DFT results

| Crystal | Space group | Method | Volume [Å³ per atom] |
|---|---|---|---|
| MnNi5 | C2/m | DFT-r2SCAN | 11.0 |